| compound | space group | theory | remark | heat of formation [eV/atom] |
|---|---|---|---|---|
| tetragonal Cs2LiGaI6 | P4/mmm | GGA-PBEsol | - | -1.19 |
| cubic SnHf3Ge4 | P-43m | PBE+rVV10L | - | 0.39 |
| rhombohedral CoAgCu4 | R-3m | MACE-MPA-0 (machine-learned potential) | doubtful: it relaxed to a cell whose proportions differ from the given one's by over 8% | 0.56 |
| hexagonal ScAgSn | P-62m | PET-OMAD-S (machine-learned potential) | - | -0.53 |